{"compound": "a free-standing (001) film of 6 cation layers cut from monoclinic (P21/c) HfO2", "system": "2×1 cell, bare, doped with 2 Sm for Hf and 1 O vacancy per 53 Å² cell, dopants in the outermost cation layer", "method": "r2SCAN+rVV10", "remark": "not checked against measurements; includes a lasting rearrangement of the host", "mean effective coordination number of Sm": 4.65, "mean bond length of Sm [Å]": 2.290, "mean Bader charge of Sm [e]": 2.14, "shortest distance from Sm to Sm [Å]": 4.54, "shortest distance from Sm to O vacancy [Å]": 2.28, "mean change in the bond vectors far from the dopants [Å]": 0.03}